tetragonal ordered MgSi0.5Ge0.5As2 (space group I-4)
functional: DFT (PBEsol)
bulk modulus: 59 GPa

monoclinic ZnLiRbS2 (space group C2/c)
functional: mBEEF
volume per atom: 22.6 Å³ per atom

K2Ca2SbBi (space group P4mm)
functional: rev-vdW-DF2
average electron effective mass: 0.19 m0

trigonal InSrCsCl6 (space group P312)
functional: vdW-DF3-opt2
average electron effective mass: 0.72 m0

MgCdGe2Bi2As2 (space group C2)
functional: r2SCAN0
remark: doubtful: the run may have ended in a false, metastable or unconverged electronic or spin state
calculated electronic band gap: 0.28 eV

Ni9GaGe2 (space group P-3m1)
functional: r2SCAN+rVV10
DOS within ~0.4 eV of E_F: 0.610 states/eV per atom
spin polarisation of the electronic states near the Fermi level: -32.93 %
maximum local spin moment: 0.198 Bohr magnetons
formation energy referenced to the Pm-3m phases of Ni3Ge and Ni3Ga: -1.005 meV atom⁻¹

cubic GaRe3 (space group Fm-3m)
functional: DFT (r2SCAN)
lowest zone-centre optic mode frequency (negative when imaginary): 64.20 cm-1

RbAuS (space group Cmcm)
functional: hybrid DFT (HSE06)
calculated direct band gap: 3.050 eV

cubic Ba2GdTaO6 (barium gadolinium tantalate) (space group Fm-3m), on the lattice of Ba2ScTaO6
functional: PBEsol+SOC
calculated electronic band gap: 2.47 eV

tetragonal AlMnSi (space group I4mm)
functional: DFT (PBEsol)
bulk modulus: 182 GPa

rhombohedral ordered In0.2Ga0.8P0.2As0.8 (space group R3m)
functional: DFT (r2SCAN)
remark: without LO-TO splitting
ω_max(Γ): 362 cm-1

monoclinic NbCuO3 (space group C2/m), +2.4% biaxial strain in the (001) plane, other dimensions held
functional: DFT (r2SCAN)
remark: doubtful
average ε_∞: 5.702
long-wavelength index of refraction (isotropic average): 2.388

tetragonal GaCu3Sr (space group I4mm)
functional: MACE-MPA-0 (machine-learned potential)
lowest zone-centre optic mode frequency (negative when imaginary): 38.45 cm-1

rhombohedral Hf5Ti2C7 (space group R3m)
functional: DFT (r2SCAN)
average electron effective mass: 0.52 m0

trigonal CdMg5Se6 (space group P31m)
functional: SCAN+rVV10
remark: doubtful: it includes the strain energy of another functional's geometry
formation energy referenced to the P63mc phases of CdSe and MgSe: 0.636 meV atom⁻¹

orthorhombic GaZn2Ir6Hf3 (space group Immm)
functional: MACE-MPA-0 (machine-learned potential)
volume per atom: 15.7 Å³ per atom